First-principles data

At the r²SCAN+rVV10 level, Na4NpSe5 (space group I4/m) shows a 6d orbital population per Np atom (occupied states) of 2.7, a 5f orbital population per Np atom (occupied states) of 3.9, a centre of gravity of the occupied Np 5f states with respect to the top of the valence band of -1.21 eV, a 4p orbital population per Se atom (occupied states) of 4.7 and a centre of gravity of the occupied Se 4p states with respect to the top of the valence band of -1.53 eV.

According to DFT (r2SCAN), Nb9Mn2Ge8 (space group Pnma, orthorhombic) has a 4d orbital population per Nb atom (occupied states) of 4.3, a centre of gravity of the occupied Nb 4d states with respect to the Fermi energy of -2.52 eV, a 3d orbital population per Mn atom (occupied states) of 5.7, a centre of gravity of the occupied Mn 3d states with respect to the Fermi energy of -2.78 eV, a 4s orbital population per Ge atom (occupied states) of 1.3 and a centre of gravity of the occupied Ge 4s states with respect to the Fermi energy of -9.41 eV.

According to DFT (r2SCAN), Au14SnGe (space group Amm2) has a 4s orbital population per Ge atom (occupied states) of 1.8, a centre of gravity of the occupied Ge 4s states with respect to the Fermi energy of -7.97 eV, a 4p orbital population per Ge atom (occupied states) of 2.8 and a centre of gravity of the occupied Ge 4p states with respect to the Fermi energy of -4.22 eV.

According to DFT (r2SCAN), B32 sodium thallide has a 6s orbital population per Tl atom (occupied states) of 1.5, a centre of gravity of the occupied Tl 6s states with respect to the Fermi energy of -6.71 eV, a 6p orbital population per Tl atom (occupied states) of 2.2 and a centre of gravity of the occupied Tl 6p states with respect to the Fermi energy of -2.35 eV.

At the DFT (r2SCAN) level, Ca3Cu2Ga4 (space group C2/m) shows a 3d orbital population per Cu atom (occupied states) of 9.8, a centre of gravity of the occupied Cu 3d states with respect to the Fermi energy of -2.91 eV, a 4s orbital population per Ga atom (occupied states) of 1.4, a centre of gravity of the occupied Ga 4s states with respect to the Fermi energy of -6.15 eV, a 4p orbital population per Ga atom (occupied states) of 2.7 and a centre of gravity of the occupied Ga 4p states with respect to the Fermi energy of -2.08 eV.

At the r²SCAN+rVV10 level, C6H14ClNO5 (space group P21, monoclinic) shows a 2p orbital population per N atom (occupied states) of 4.0, a centre of gravity of the occupied N 2p states with respect to the top of the valence band of -7.06 eV, a 3p orbital population per Cl atom (occupied states) of 5.7 and a centre of gravity of the occupied Cl 3p states with respect to the top of the valence band of -0.84 eV.

At the DFT (r2SCAN) level, CaMnAl11 (space group C2/m, monoclinic) shows a 3d orbital population per Mn atom (occupied states) of 6.0, a centre of gravity of the occupied Mn 3d states with respect to the Fermi energy of -2.45 eV, a 3p orbital population per Al atom (occupied states) of 2.2 and a centre of gravity of the occupied Al 3p states with respect to the Fermi energy of -4.17 eV.

According to r²SCAN+rVV10, CsCdPbAs2 (space group C2/m, monoclinic) has a 6p orbital population per Pb atom (occupied states) of 2.2, a 4s orbital population per As atom (occupied states) of 1.7, a centre of gravity of the occupied As 4s states with respect to the top of the valence band of -10.45 eV, a 4p orbital population per As atom (occupied states) of 4.0 and a centre of gravity of the occupied As 4p states with respect to the top of the valence band of -2.34 eV.